{"compound": "Cu5TlSe3", "space_group": "P4/mmm, #123", "system": "temperature: 800", "method": "PET-MAD corrected by r2SCAN, by classical dynamics at 300 K", "linear CTE at 300 K (MD, DFT-corrected potential) [ppm/°C]": 27.6}